DFT results

formula; space group; theory; formation energy [eV per atom]
Sr2AlIrS5; P-1; r²SCAN; -1.5
Sr₃GeBr₂; Immm, #71; r2SCAN+rVV10; -1.6
CrTc₂O₂F₇; C2/c, #15; HSE06; -2.4
AlNb₃O₆; P-1, #2; r²SCAN; -2.6
Mn2AlSi; I4/mmm; r²SCAN; -0.3
ZrAs₂O₅; P2/c, #13; r2SCAN+rVV10; -2.2
Cr2ZnGe; P213; r²SCAN; 0.0
InTi₄N₅; P-3m1, #164; r²SCAN; -1.6
CoPdZrO₆; P2/c, #13; r2SCAN+U; -1.7
AgV₂O₅; Pnma, #62; r2SCAN+U; -2.0
Ba2CuInS4; Pna21; r²SCAN; -1.5
ZrNbAl; P4/nmm, #129; r²SCAN; -0.3
KInTe₂; I4/mcm, #140; r2SCAN+rVV10; -0.9
In₂MoO₅; P2₁/c, #14; r²SCAN; -1.9
HfGeAs₂; Cmc2₁, #36; r2SCAN+rVV10; -0.4
AlGe₂MoN₅; Cmc2₁, #36; r²SCAN; -0.6
CrMoO₅; P-1, #2; r2SCAN+U; -1.9
SrZnSb₃; P2₁/m, #11; r²SCAN; -0.5
ZrMo₂O₇; P2₁/c, #14; r2SCAN+rVV10; -2.6
SnIr2O7; P21/c; r2SCAN+rVV10; -1.1
GaNbMoO₇; P2₁/c, #14; r2SCAN+rVV10; -2.4
Cd2TeS; I-42d; r2SCAN+rVV10; -0.6
Fe2CoAl5; P4/mmm; r²SCAN; -0.3
Sr₃TaO₅; Immm, #71; r²SCAN; -3.0